First-principles data

Task: estimate the r2SCAN+rVV10//rev-vdW-DF2 result for CH3CH(CH2)CH3 ligand loss from Al(CH3CH(CH2)CH3)(Me-amd)* to give Al(Me-amd)* and CH3CH(CH2)CH3* on the Al/Rh termination of RhAl(110) (Me-amd: N,N'-dimethylacetamidinate) (remark: this method puts whole depositions too far uphill).
Answer: reaction energy (each species adsorbed separately) 0.11 eV

Q: What does scalar-relativistic CCSD(T) give for an isolated pair of neutral Li and Mn atoms (lowest electronic state found, head-on collision, by centre-of-mass energy) (remark: not checked against measurements; less sure, as one determinant describes the pair poorly)?
A: The distance of closest approach (at 3 eV) is 1.595 Å.

Q: What does HSE06 on r2SCAN+rVV10 geometries give for a free-standing (011) film of 8 cation layers cut from polar orthorhombic (Pca21) Hf0.5Zr0.5O2 (polar axis c, Hf and Zr in alternate planes, with 1 × (3 O replaced by 2 N) on each face per 37 Å² cell) (remark: not checked against measurements)?
A: The energy of the crystal that it was cut from relative to the bulk monoclinic (P21/c) phase is 66.5 meV per cation and the vacuum level at the polarization's positive face minus that at its negative face is -0.64 eV.

Q: What does ωB97M-V/SMD//B3LYP-D4 give for the intermediate in the aqueous oxidation of the Si-H bond of SiH2(GeH3)-H (a cluster model of SiGe) by peracetic acid (3 further explicit waters, etchant at 1 mol/L, multistep oxidation; at this point: adduct)?
A: The Si-H Wiberg bond order (bond to the leaving group) is 0.89, the intrinsic atomic orbital charge on the central Si is 0.64 e, the intrinsic atomic orbital charge on the leaving H is -0.18 e and the Si-O Wiberg bond order (new bond) is 0.32.

Q: What does PBEsol give for cleavage through a sheet of Ag on Co sites in the (0001) plane of Co (space group P6_3/mmc, #194) (Ag coverage 4.78 atoms nm⁻² or 1 per 4 primitive 1×1 cells, no net cell charge, cleavage through a 1.98 Å interlayer gap)?
A: The traction (at a rigid opening of 2.2 Å) is 5.19 GPa.

Q: What does transition-state theory on HSE06-D3(BJ)//r2SCAN+rVV10 give for the reaction O-H* + RuCp2 → O-Ru(C5H5)* + CpH (RuCp2 = bis(cyclopentadienyl)ruthenium) on a-Al2O3 with an OH site density of 7.2 sites/nm² (at a gas pressure of 10 Pa, in a 1.11 nm² simulation cell) (remark: r2SCAN+rVV10 missed its lab check on sticking probabilities; one patch of a glass that a learned potential made; the slab has a lower form)?
A: The log10 of the net rate per site in s⁻¹, ignoring competing reactions (150 °C) is -17.2, the log10 of the net rate per site in s⁻¹, ignoring competing reactions (250 °C) is -14.0, the log10 of the net rate per site in s⁻¹, ignoring competing reactions (350 °C) is -11.9 and the log10 of the net rate per site in s⁻¹, ignoring competing reactions (450 °C) is -10.3.

Q: What does ωB97M-V//ωB97X-D3(BJ) give for the gas-phase dissociation HfCpF3⁻ → HfCpF2⁻ + F (remark: not checked against measurements; the ion is at best metastable; a dipole-bound anion wouldn't show in this basis)?
A: The dissociation energy at 0 K is 6.14 eV.

Task: estimate the rev-vdW-DF2 on r2SCAN+rVV10 geometries result for lone gold atom on a free-standing one-layer 1H-WSe2 membrane with a small pore of two neighbouring missing Se columns (remark: not checked against measurements; leaving the opening costs more).
Answer: barrier to pass through the sheet from where it lands 1.29 eV

Task: estimate the r²SCAN result for a Zn atom (bonded to 5 O; to 4 O without the defect; 2.87 Å from the defect) at interstitial H (charge +1; as a hydroxyl; nearest metals Zn at 2.4 Å, In at 2.5 Å, Zn at 2.6 Å, In at 2.7 Å and Zn at 2.7 Å) in a-In-Zn-O (cation ratio In:Zn = 1:1) (remark: not checked against measurements; a learned potential made the glass; includes a lasting rearrangement of the glass; without the cell's charged background, about 0.2 eV higher per unit of positive charge; with the core hole its sign may differ).
Answer: initial-state Zn 1s binding-energy shift (relative to its element's mean in the defect-free film) -0.14 eV and initial-state Zn 1s binding-energy shift (relative to the same atom without the defect) 0.07 eV

Q: What does LDA give for a 6-monolayer-thick WS2 film stacked AbA/BcB/AbA/BcB/AbA/BcB from bottom to top (sites labeled bottom to top, uppercase for anions and lowercase for cations) (remark: not checked against measurements)?
A: The valence band maximum relative to the vacuum above is -5.299 eV and the conduction band minimum relative to the vacuum above is -4.365 eV.

Task: estimate the r2SCAN-D4//ωB97X-D3(BJ) result for gaseous ReF (name: rhenium monofluoride) (remark: a ground state's spin is unsure).
Answer: electronic energy of the septet relative to the quintet -0.07 eV

Q: What does harmonic transition-state theory on rev-vdW-DF2 give for HI* dissociation to H* and I* on the Si-terminated (112) surface of tetragonal MoSi2 (remark: this method missed its lab check on barriers)?
A: The log10 of the forward rate constant in s⁻¹ (200 °C) is 12.0, the log10 of the forward rate constant in s⁻¹ (300 °C) is 12.0, the log10 of the forward rate constant in s⁻¹ (400 °C) is 12.0, the log10 of the backward rate constant in s⁻¹ (300 °C, per site at unit coverages) is -2.5 and the log10 of the reaction probability per collision from the gas (300 °C) is -0.3.

Task: estimate the rev-vdW-DF2 with HSE06 band edges result for a Cu-on-Ge substitution in zinc-blende GeSi (using elemental reference phases for the atomic chemical potentials) (remark: not checked against measurements).
Answer: formation energy with Fermi level in mid gap 1.52 eV and most stable charge with Fermi level in mid gap -1 e

Q: What does r2SCAN+rVV10//rev-vdW-DF2 give for the reaction Ru(PhEt)* + O* → Ru(cyclo[C(CHCH3)CHCHCHCHCH])* + OH* on Ru(0001) (PhEt: ethylbenzene) (remark: this method puts whole depositions too far uphill)?
A: The reaction energy (each species adsorbed separately) is 0.10 eV.

Task: estimate the CCSD(T)//ωB97X-D3(BJ) result for the gas-phase dissociative ionization e⁻ + AuCl(CNMe) → AuCl + CNMe⁺ + 2 e⁻ (CNMe: methyl isocyanide) (remark: not checked against measurements).
Answer: thermochemical threshold energy at 0 K 14.08 eV

Task: estimate the r2SCAN + T-matrix and Boltzmann transport result for a F-on-O substitution in m-HfO2 (threefold-coordinated O site, +1 charge state, free-carrier scattering neglected, directionally averaged) (remark: this method missed its lab check on dopants that give free carriers; the defect's scattering is probably a little low; the host's anharmonic force constants fit less well than usual).
Answer: lattice thermal conductivity at 300 K (1e17 defects/cm³) 13.0 W/(m K), lattice thermal conductivity at 300 K (1e18 defects/cm³) 13.0 W/(m K), lattice thermal conductivity at 300 K (1e19 defects/cm³) 13.0 W/(m K), lattice thermal conductivity at 300 K (1e20 defects/cm³) 12.5 W/(m K) and lattice thermal conductivity at 300 K (1e21 defects/cm³) 9.96 W/(m K)